First-principles data

- the reaction cymene* + O* → cyclo[C(CH(CH2)(CH3))CHCHC(CH3)CHCH]* + OH* on Ru(10-15), cymene: p-cymene: optB88-vdW//rev-vdW-DF2 (remark: not checked against measurements) reaction energy for separately adsorbed reactants and products 0.00 eV
- α-Al2O3(0001), hydroxylated, 15.3 bridging OH groups/nm², reaction O-H* + W(NtBu)2(NMe2)2 → O-W(NtBu)2(NMe2)* + HNMe2 (first ligand exchange), 1.37 nm² cell: ωB97M-V//r2SCAN+rVV10 (remark: not checked against measurements) energy of adsorption before reaction, with negative values for bound states -1.09 eV, E_rxn at the most stable site found (separated products vs. separated reactants) -1.67 eV